Calculated properties

| formula | space group | system | method | volumetric change [%] |
|---|---|---|---|---|
| CuAu-ordered GaAlN2 | - | at p = 3 GPa | r²SCAN | -1.422 |
| tetragonal Sc2RuNi | #123 | at p = 5 GPa | r²SCAN | -3.465 |
| tetragonal CaMgIn | #129 | at p = 1 GPa | r²SCAN | -2.499 |
| tetragonal In4GaP4As | #119 | at p = 1 GPa | HSE | -1.381 |
| trigonal LaYCN2O2 | #156 | at p = 15 GPa | HSE | -9.865 |
| δ′-NbN | P63/mmc | at 10 GPa | r²SCAN | -2.777 |
| BaHfAs2O8 | C2/m | at 16 GPa | r²SCAN | -21.08 |
| trigonal ZrTaSnS6 | #156 | at p = 1 GPa | r²SCAN+D3(BJ) | -2.740 |